First-principles data

When rhombohedral Au2Y4Zn in #166 is calculated with r2SCAN, the reflection dip wavelength λ_dip is 440 nm and the minimum reflectance of the dip is 31 %.

When hexagonal Cu4Ni2Zr3 in #189 is calculated with r2SCAN, the reflection dip wavelength λ_dip is 670 nm and the minimum reflectance of the dip is 50 %.

When orthorhombic FePtRhTa in #47 is calculated with r2SCAN, the reflection dip wavelength λ_dip is 390 nm and the minimum reflectance of the dip is 57 %.

We ran r2SCAN on filled skutterudite As12NdOs4 and found that its reflection dip wavelength λ_dip is 530 nm and its minimum reflectance of the dip is 43 %.